Computed values

| Formula | Space group | System | Method | Result |
|---|---|---|---|---|
| Mg2ZrCu4Ge | P4/mmm | - | HSE06 hybrid DFT | lowest optical-branch frequency at the BZ center (negative for an imaginary mode) 70.22 1/cm |
| TeSe3O | P1 | - | MACE-MPA-0 (machine-learned potential) | lowest optical-branch frequency at the BZ center (negative for an imaginary mode) 26.44 1/cm |
| YRhIn2 | Cmcm | +1.6% biaxial strain in the (100) plane, other dimensions held | DFT (PBEsol) | lowest optical-branch frequency at the BZ center (negative for an imaginary mode) 77.65 1/cm |
| CGeSi4 | P3m1 | - | HSE06 hybrid DFT | lowest optical-branch frequency at the BZ center (negative for an imaginary mode) 71.32 1/cm |
| TiMo2Sb | P42/mmc | - | DFT (PBEsol) | lowest optical-branch frequency at the BZ center (negative for an imaginary mode) 110.0 1/cm; ab-plane electron-phonon resistivity at 300 K 20.78 μΩ·cm; phonon-limited electrical resistivity ρ_c at 300 K 46.32 μΩ·cm; electron-phonon mass enhancement parameter λ 0.435; mean free path l_e of conduction electrons at 300 K 5.200 nm |
| ZnC2N2S2 | C2/m | - | r²SCAN+rVV10 | lowest optical-branch frequency at the BZ center (negative for an imaginary mode) -52.75 1/cm |
| LaScNi2Sn2 | P-3m1 | under 2 GPa pressure | HSE06 hybrid DFT | lowest optical-branch frequency at the BZ center (negative for an imaginary mode) 95.75 1/cm |
| titanium(IV) oxide | I4/mmm | - | MACE-MPA-0 (machine-learned potential) | lowest optical-branch frequency at the BZ center (negative for an imaginary mode) -43.51 1/cm |
| Ta5Ru | C2/m | -1.5% uniaxial deformation along [010] | r2SCAN meta-GGA | lowest optical-branch frequency at the BZ center (negative for an imaginary mode) 120.1 1/cm |
| Hf3TiSe5Te3 | P3m1 | at 4 GPa | r²SCAN+rVV10 | lowest optical-branch frequency at the BZ center (negative for an imaginary mode) 22.04 1/cm |
| La6AsP3Se2 | C2 | +2.4% (100) biaxial strain | r2SCAN meta-GGA | lowest optical-branch frequency at the BZ center (negative for an imaginary mode) 88.42 1/cm |
| Pd3In2 | I4/mmm | - | DFT (PBEsol) | lowest optical-branch frequency at the BZ center (negative for an imaginary mode) 87.98 1/cm |